Simulation summary

| crystal | case | functional | remark | result |
|---|---|---|---|---|
| P21/c HfO2 | clamped to the polar phase's (111) plane at -1% biaxial strain, in its own lowest orientation | DFT-PBEsol | not checked against measurements; the monoclinic phase is strongly distorted | computed band-gap energy 4.49 eV |
| 180° polarization domain wall on (21-30) in wurtzite-structure CuI | an IDB* with a kink every 2½ cells, whose step moves those kinks, at -3% biaxial strain across the polar axis | HSE06 on r2SCAN+rVV10 geometries | not checked against measurements; small changes of the gap are unreliable | computed band-gap energy (of a single domain, on the supercell's k-mesh) 2.61 eV; computed band-gap energy (with the walls, on the supercell's k-mesh) 2.54 eV; VBM position relative to the single-domain VBM -0.04 eV; CBM relative to the single-domain CBM -0.11 eV |
| rutile TiO2 supercell (16 formula units) with 1 Sc substituting for Ti and 1 F for O | lowest arrangement found, stress-free, space group Cm | HSE06 on r2SCAN+rVV10 geometries | not checked against measurements | computed band-gap energy 3.47 eV |
| antipolar orthorhombic (Pbca) ZrO2 with Si on 12.5% of the cation sites, with the dopants clustered on neighbouring sites | stress-free, Zr28Si4O64 cell | HSE06 on r2SCAN+rVV10 geometries | not checked against measurements | computed band-gap energy (counting any defect levels) 5.01 eV |
| Ni-substituted polar orthorhombic ZrO2 with Ni on 3.12% of cation sites and 1.56% of the O sites vacant to compensate it | stress-free, one quasi-random Zr31NiO63 cell, uniform polarization reversal with oxygen crossing the cation planes, through Pbcm | HSE06 on r2SCAN+rVV10 geometries | - | computed band-gap energy (at the transition state) 4.43 eV |
| polar o-phase of ZrO2 (Pca2_1) with Ge substituting 6.25% of the cations and 1.56% of the O sites left vacant without charge compensation | stress-free, one quasi-random Zr30Ge2O63 cell | DFT (LDA) | not checked against measurements | computed band-gap energy (counting any defect levels) 2.42 eV |
| Hf-substituted GaN in the rocksalt structure (cation-site occupancy: 12.5% Hf, 4.17% compensating vacancies) | stress-free, one quasi-random Ga40Hf6N48 cell | HSE06 on r2SCAN+rVV10 geometries | this method missed its lab check | computed band-gap energy (counting any defect levels) 2.86 eV |
| PtSe2 (top)/ZrS2 (bottom) bilayer with antiparallel alignment and AbC BaC stacking | sites lettered from the bottom, anions in capitals, strained to a common lattice | r2SCAN+rVV10 | not checked against measurements | computed band-gap energy 0.58 eV |
| zinc- and silicon-codoped wurtzite AlN, with 8.33% and 8.33% of cation sites occupied, respectively | stress-free, one quasi-random Al40Zn4Si4N48 cell | HSE06 on r2SCAN+rVV10 geometries | this method missed its lab check | computed band-gap energy (counting any defect levels) 4.69 eV |
| layered hexagonal GaN co-doped with 16.7 cat% Be and 16.7 cat% Sn, held flat | stress-free, one quasi-random Ga32Be8Sn8N48 cell | HSE06 on r2SCAN+rVV10 geometries | this method missed its lab check | computed band-gap energy (counting any defect levels) 1.55 eV |
| P21/c Hf0.5Zr0.5O2 with 6.25% of the cations replaced by Ce | clamped to the polar phase's (111) plane at -1% biaxial strain, in its own lowest orientation, one quasi-random Hf15Zr15Ce2O64 cell | HSE06 on r2SCAN+rVV10 geometries | not checked against measurements; the monoclinic phase is strongly distorted | computed band-gap energy (counting any defect levels) 4.14 eV |
| antipolar orthorhombic (Pbca) ZrO2 with Ce on 12.5% of the cation sites, with the dopants filling adjacent cation planes in turn, normal to the polar phase's b axis | stress-free, Zr28Ce4O64 cell | HSE06 on r2SCAN+rVV10 geometries | not checked against measurements | computed band-gap energy (counting any defect levels) 4.02 eV |
| Ca-substituted polar orthorhombic HfO2 with Ca on 3.12% of cation sites and 1.56% of the O sites vacant to compensate it | clamped to the polar phase's (111) plane at -2% biaxial strain, in its own lowest orientation, one quasi-random Hf31CaO63 cell | HSE06 on r2SCAN+rVV10 geometries | not checked against measurements | computed band-gap energy (counting any defect levels) 5.27 eV |
| barium-doped tetragonal Hf0.5Zr0.5O2 (space group P42/nmc) with Ba on 6.25% of its cation sites and compensating vacancies on 3.12% of its O sites | clamped to the polar phase's (001) plane at +2% biaxial strain, in its own lowest orientation, one quasi-random Hf15Zr15Ba2O62 cell | DFT (LDA) | not checked against measurements; the tetragonal cell is distorted, and is tetragonal only on average | computed band-gap energy (counting any defect levels) 3.90 eV |
| wurtzite GaN with Be on 25% of the cation sites and Sn on 25% of the cation sites | stress-free, one quasi-random Ga24Be12Sn12N48 cell | hybrid DFT (HSE06) | this method missed its lab check | computed band-gap energy (counting any defect levels) 2.30 eV |
| rutile TiO2/ZrO2 (101) superlattice | 2 and 1 cation planes in turn, stress-free, space group P21/c | DFT-PBEsol | not checked against measurements; the rutile cell can't hold a distortion that may lower it | computed band-gap energy 2.23 eV |